DFT results

| Compound | Case | Functional | Result |
|---|---|---|---|
| gas-phase addition Mo((CH3)3CN)2Cl2 + BCl3 → Mo(BCl2NC(CH3)3)((CH3)3CN)Cl3 | - | ωB97X-D3(BJ) | B-Cl distance (broken bond, in the product) 3.83 Å; B-Cl Mayer bond order (broken bond, in the product) 0.00; Mo-Cl distance (new bond in the product) 2.36 Å; Mo-Cl Mayer bond order (new bond in the product) 1.09; B-N distance (new bond in the product) 1.44 Å; B-N Mayer bond order (new bond in the product) 1.08 |
| gas-phase HfH2Cl2···BH3 adduct formed prior to ligand exchange to HfH3Cl and BH2Cl | calculated as a singlet | ωB97X-D3(BJ) | B-Cl distance (bond that the reaction forms) 3.91 Å; B-Cl Mayer bond order (bond that the reaction forms) 0.00 |
| encounter complex in the gas-phase protolytic reaction of BCl(OH)2 with H2O yielding B(OH)3 and HCl | calculated as a singlet | ωB97X-D3(BJ) | B-Cl distance (bond that the reaction breaks) 1.79 Å; B-Cl Mayer bond order (bond that the reaction breaks) 1.13; H-O distance (bond that the reaction breaks) 0.97 Å; H-O Mayer bond order (bond that the reaction breaks) 0.97; B-O distance (bond that the reaction forms) 3.41 Å; B-O Mayer bond order (bond that the reaction forms) 0.00 |
| gas-phase SnHCl3···BH3 adduct formed prior to ligand exchange to SnH2Cl2 and BH2Cl | calculated as a singlet | ωB97X-D3(BJ) | B-Cl distance (bond that the reaction forms) 3.70 Å; B-Cl Mayer bond order (bond that the reaction forms) 0.00 |
| the reactant complex of the gas-phase ligand exchange WH2Cl3 + BH3 → WH3Cl2 + BH2Cl | doublet | ωB97X-D3(BJ) | B-Cl distance (bond that the reaction forms) 3.57 Å; B-Cl Mayer bond order (bond that the reaction forms) 0.00 |
| reactant complex (RC) for the insertion reaction BCl3 + SiHCl → BCl2SiHCl2 in the gas phase | calculated as a singlet | ωB97X-D3(BJ) | B-Cl distance (bond that the reaction breaks) 1.95 Å; B-Cl Mayer bond order (bond that the reaction breaks) 0.78; B-Si distance (bond that the reaction forms) 2.52 Å; B-Si Mayer bond order (bond that the reaction forms) 0.17; Si-Cl distance (bond that the reaction forms) 2.29 Å; Si-Cl Mayer bond order (bond that the reaction forms) 0.69 |
| encounter complex in the gas-phase protolytic reaction of BCl3 with CH3C(O)OH yielding BCl2OC(CH3)(O) and HCl | calculated as a singlet | ωB97X-D3(BJ) | B-Cl distance (bond that the reaction breaks) 1.87 Å; B-Cl Mayer bond order (bond that the reaction breaks) 1.03; H-O distance (bond that the reaction breaks) 1.00 Å; H-O Mayer bond order (bond that the reaction breaks) 0.84; B-O distance (bond that the reaction forms) 1.56 Å; B-O Mayer bond order (bond that the reaction forms) 0.78 |